DFT results

According to rev-vdW-DF2, the band of the Si-N stretch of NH2 bonded to Si (mixed with the motion of the slab's own bonds; the lower in wavenumber of 2 such; one mode per cell) at the reacting site after the step Ru(chd)(CO)3 → Ru(chd)(CO)2* + CO (chd = 1,3-cyclohexadiene) on β-phase Si3N4 (0001) surface with areal densities of 6.0 NH2/nm² and 6.0 NH/nm² (slab model with a cell area of 1.5 nm²) (remark: the product may have lower forms) has a bond length averaged over the stretching bonds of 1.762 Å. According to HSE06//r²SCAN+rVV10, the removal of one surface atom as CCl4(g) on Cl-for-H exchanged 4H-SiC(0001) (12.2 per nm²) starting from one H on every top Si (in-plane supercell area: 0.98 nm2) (remark: not checked against measurements; a rebuilt layer, which a real surface needn't reach; an upper bound; on the hexagonally stacked one of this polytype's two terraces) has a minimum removal energy over the sites sampled, any ligands coming from the surface of 10.41 eV. According to r²SCAN+rVV10, a C atom (bonded to 3 H and Si; one of 3 alike) of intact adsorbed SiHMe3 on amorphous HfO2 with 6.7 F atoms/nm² (surface coverage 0.84 nm⁻²) (remark: one small patch, and a learned potential made the glass; the surface is metastable, as it has a lower form) has a r(C-H) of 1.09 Å, a r(C-Si) of 1.86 Å and a height above the topmost non-hydrogen atom of the adsorbate-free surface of -0.6 Å. According to DD-r²SCAN, H_i–Y_Zr in ordered Hf0.5Zr0.5O2 in Pc, no. 7 (net magnetization 0 μB (q = 0), 1 μB (q = -1)) (remark: one charge is never the lowest (negative U); the host itself traps this carrier about as well) has a (0/−) thermodynamic transition level above the valence band edge of 5.83 eV and a (0/−) thermodynamic transition level below the conduction band edge of 0.50 eV. At the rev-vdW-DF2 level, the reaction Zr(CH3O)(MeCp)(CH3)* → Zr(CH3O)(CH3)* + (MeCp)* on Si-terminated ZrSi2(021) (axes c < a < b) (remark: this method puts whole depositions too far uphill) shows a ΔEr (each adsorbed species calculated separately) of 0.80 eV. According to r²SCAN molecular dynamics, one impact of a neutral 50 eV Ar atom on reconstructed F-terminated amorphous SiO2 (normal incidence, impact parameters 0.56 Å to F (1.4 Å deep) and 0.92 Å to Si (2.3 Å deep), slab at 0 K, depth measured from the topmost host atom, positive inward) (remark: one trajectory, not a mean; a learned potential made the glass) has a projectile's kinetic energy 29.5 fs into the simulation of 6.30 eV, a projectile's kinetic energy 41.8 fs into the simulation of 4.78 eV, a projectile's kinetic energy 70.1 fs into the simulation of 2.88 eV, a projectile's kinetic energy 119.4 fs into the simulation of 1.41 eV, a projectile's kinetic energy 189.5 fs into the simulation of 1.34 eV and a projectile's kinetic energy 251.9 fs into the simulation of 0.35 eV. At the r²SCAN molecular dynamics level, one impact of a neutral 25 eV He atom on clean (100)-oriented tungsten surface (projectile launched perpendicular to the surface, aimed to miss one top-layer tungsten atom by 1.45 Å and another by 1.70 Å, 0 K target, depths taken from the highest host atom, negative above it) (remark: one trajectory, not a mean) shows a substrate kinetic energy Ek at 13.1 fs of 0.38 eV, a substrate kinetic energy Ek at 31.6 fs of 4.63 eV, a substrate kinetic energy Ek at 49.7 fs of 3.72 eV, a substrate kinetic energy Ek at 67.6 fs of 3.73 eV, a substrate kinetic energy Ek at 82.5 fs of 3.10 eV and a substrate kinetic energy Ek at 126.7 fs of 4.64 eV. According to r²SCAN+rVV10, a surface Si atom (bonded to 4 Ni and Si, and to Zr of the adsorbate; 0.2 Å above the adsorbate-free surface's top heavy atom) beside intact adsorbed Zr(NEtMe)4 on clean NiSi(010) (Pnma setting, b the shortest axis) (surface coverage 0.44 nm⁻²) (remark: the thin slab distorts; the surface is metastable, as it has a lower form; partly dissociated, with a bond stretched by over 18%) has a minimum Si–Ni bond length of 2.28 Å, a largest bonded Si–Ni distance of 2.44 Å, an internuclear distance of the silicon-silicon bond of 2.48 Å and a length of the Si-Zr bond to the adsorbed species of 3.09 Å. According to PBE0-D3(BJ) on r²SCAN+rVV10 geometries, the reaction Si-O + NH3 → Si-NH2 + H-O of one molecule with one Si-O bond in amorphous CaMgSi2O6 network (reaction at Si in 4-fold O coordination, cleaving a representative 1.68 Å bond to O that is linked to 2 Si and 1 Ca at 89° and 124° to the cleaved bond) (remark: a learned potential made the glass; the highest of 2 saddles) has a theoretical electronic gap of the cell at k = 0 in the transition state (TS) of 6.51 eV. According to HSE06, an N vacancy near the interface of Al2O3 on Al0.25Ga0.75N(0001) (1.5 Å into the Al0.25Ga0.75N from interface 1, the Ga face, (0001), of Al0.25Ga0.75N against Al2O3) (remark: one site in one model; a metastable level; the defect moves or rebonds away from this site; includes a wider rearrangement of the stack; an unsure charge correction; this method missed its lab check) has a (+2/+1) charge transition level above the VBM of Al0.25Ga0.75N of 1.66 eV. According to PBEsol on r²SCAN geometries, Al on Zr's site (3.1 Å into the orthorhombic Hf0.5Zr0.5O2 from the electrode's outer plane that the polarization points away from; nearest its centre are Al at 0.0 Å, O at 1.8 Å and O at 1.8 Å) in a stack of o-Hf0.5Zr0.5O2 layer with TiN(111) contacts on both sides and a surplus of 5.6 O atoms per nm² (remark: atoms' shifts narrowly missed their lab check; one small model of the interface; the oxide has a head-to-head domain wall) has an initial-state O 1s core-electron binding energy shift (ΔCEBE) induced by the defect on one atom lying 1.8 Å from its centre, the 3rd of 3 classes at that radius from highest to lowest value of -0.32 eV, an initial-state O 1s chemical shift caused by the defect, mean over 2 atoms at d = 1.8 Å from the defect's centre, the 2nd highest of 3 groups there of -0.21 eV, a defect-induced O 1s core-level binding energy shift (initial-state approximation, single atom at 1.8 Å from the defect centre, highest-valued of 3 groups there) of -0.11 eV, a defect-induced initial-state ΔEB(O 1s) for one atom at a distance of 2.9 Å from the defect center of -0.54 eV, a defect-induced initial-state ΔEB(Hf 4f) for one atom at a distance of 3.1 Å from the defect center of -0.15 eV and a defect-induced initial-state ΔEB(O 1s) for one atom at a distance of 3.1 Å from the defect center of -0.39 eV. According to rev-vdW-DF2, HCOOH(ad) → HCOO(ad) + H(ad) on EtCp/Ir(111) (EtCp precoverage 1.9 × 10¹⁴ cm⁻²) (periodic surface cell of 1.61 square nanometres) (remark: this method missed its lab check on clean surfaces' barriers; it binds differently on the clean surface; the clean surface's cell may differ in width) has a transition-state energy relative to that on the clean surface, both referenced to the gas phase of -0.09 eV. At the HSE06 on r²SCAN geometries level, Zn2SnO4 (P4122):Sb_Sn 12.5%, 1.5×10²¹ cm⁻³ (periodic dopants in the neutral charge state, lattice vectors of the r2SCAN-relaxed undoped host, spin-orbit effects omitted) (remark: this method missed its lab check) shows a conductivity effective mass along c (pristine host, rigid-band model, same electron density) of 0.449 m₀ and a Drude effective mass transverse to the c axis of the dopant-free host with the same number of electrons in rigid bands of 0.457 m₀. At the r²SCAN level, C_Y in YAG (YAG) (remark: this charge state isn't settled) shows a shortest C–O bond length, q = -4 of 1.46 Å and an off-center displacement of C (charge state -4) of 2.58 Å. At the ωB97X-D3(BJ) level, gaseous MgCp(CF3)⁺ (doublet, cation of: (cyclopentadienyl)(trifluoromethyl)magnesium) shows a zero-point energy of 2.564 eV. At the r²SCAN level, an additional N atom in a-TaC (mean across supercells) (remark: not checked against measurements; a cell of the glass isn't fully settled; the settled glass's own saddles weren't calculated, which makes the barrier unsure; the chain of hops may not join up in DFT; an unconverged hop may be higher; a learned potential made the glass) shows a ZPVE correction to the permeation activation energy, N2 gas reference of 0.02 eV. According to RPBE, yttrium grain-boundary diffusion along the CSL Σ5 (210)[001] symmetric tilt boundary in face-centred cubic rhodium (remark: the same calculation in r2SCAN missed its lab check) has an Em of the substitutional Y–Rh vacancy pair along [001] of 2.50 eV and an Y interstitial(cy) migration barrier along [1-20] of 2.36 eV. According to HSE06, Ge on Zr's site next to interstitial F in monoclinic ZrO2 in P21/c (charge 0, spin 1/2, about C1 symmetry, nucleus: O with 1 O at 2.07 Å and 3 Zr at 2.21 to 2.25 Å, part of the defect and with the most spin) (remark: a lower, rearranged state exists) has a ¹⁷O A-tensor eigenvalue of smallest magnitude of 42.0 MHz, a ¹⁷O principal hyperfine coupling constant (middle by magnitude) of 42.6 MHz, a largest-magnitude principal value of the ¹⁷O hyperfine tensor of -253 MHz and a core correction A1c to the ¹⁷O Fermi-contact hyperfine coupling of 85.8 MHz. At the r²SCAN+rVV10 on rev-vdW-DF2 geometries level, an ordered monolayer of the phosphonic acid C6H7O3P (R-PO(OH)2 → RPO3H* + ½ H2, R = phenyl) on bare Al(111) (4.84 molecules per nm², 2 per cell) (remark: not checked against measurements; a thicker slab binds a little more weakly) shows a monolayer formation energy per molecule from the uncoated substrate and the vapor (negative values favorable) of -2.82 eV. According to r²SCAN+rVV10 with PBEsol's Born charges and ε∞, perovskite KTaO3 ((110) film at 0% biaxial strain, space group Pm-3m, pseudocubic axes a ≤ b, single domain at 0 K and fixed strain) (remark: this method missed its lab check; the soft mode is very sensitive to the pseudopotentials) has an effective dielectric constant perpendicular to the film plane over a ±1 MV/cm field range of 152, an out-of-plane induced polarization at 1 MV/cm of 13.40 μC/cm2 and an energy stored per unit volume at a through-thickness field of 1 MV/cm of 5.57 J/cm³. At the HSE06 level, nitrogen vacancy (V_N) in the vicinity of the Si3N4/GaN(1-100) interface (layer: amorphous Si3N4, distance from interface 2: 1.3 Å, bonded atoms: 3 Si) (remark: one site in one model; one charge is only metastable; not converged with the cell's size; this method missed its lab check) shows a (+1/0) charge transition level above the VBM of GaN of 4.08 eV, a (+1/0) charge transition level below the CBM of GaN of -0.87 eV, a (+1/0) charge transition level above the VBM of amorphous Si3N4 of 3.09 eV, an EC − Et (+1/0, a-Si3N4) of 1.36 eV, a (+1/-1) charge transition level above the VBM of GaN of 3.76 eV and a (+1/-1) charge transition level below the CBM of GaN of -0.55 eV. According to r²SCAN, an O atom (of a hydroxyl; neighbours Ga at 1.94 Å (which has 5 O), Ga at 2.03 Å (6 O), Zn at 2.10 Å (4 O); H at 0.973 Å; 0.97 Å from the defect) at interstitial H (charge +1; as a hydroxyl; nearest metals Ga at 2.5 Å, Zn at 2.6 Å, Zn at 2.7 Å, Ga at 2.8 Å and Zn at 3.0 Å) in a-GaZnO (Ga:Zn = 1:2) (remark: not checked against measurements; a learned potential made the glass; includes a lasting rearrangement of the glass; without the cell's charged background, about 0.2 eV higher per unit of positive charge; with the core hole its sign may differ) has a ΔEB(O 1s, initial state) with respect to the pristine-film O average of 1.02 eV and an initial-state O 1s core-level binding energy shift relative to the same atom in the defect-free structure of 1.19 eV. At the RPBE ΔSCF on r²SCAN+rVV10 geometries level, a surface Pt atom (bonded to 9 Pt, and to Ti of the adsorbate; 0.2 Å above the adsorbate-free surface's top heavy atom; one of 2 alike) beside the adsorbed product of the step TiCl3* → TiCl2* + Cl* (earlier: TiCl4 dissociates at its bond to Cl) on bare (111)-oriented platinum surface (surface coverage 0.94 nm⁻²) (remark: its lab check passed, but had no case like this; the program warned about the relaxation's electronic state; the product may have lower forms) shows a binding energy of the Pt 4f7/2 photoemission line (zero at the Fermi level, calibrated using one measured line) of 71.43 eV and a Pt 4f7/2 binding energy shift relative to the substrate peak of 0.37 eV. According to transition-state theory on PBEsol with r²SCAN+rVV10's prefactor, a single adatom of W on Cu(100) with one quarter of its top-layer sites taken by Al (remark: not checked against measurements; the adatom is metastable, as it's lower once it enters or rearranges the surface; functionals disagree on its spin; the added element's arrangement is assumed) has a hopping rate per path in the easiest direction at 250 °C of 1000 s⁻¹.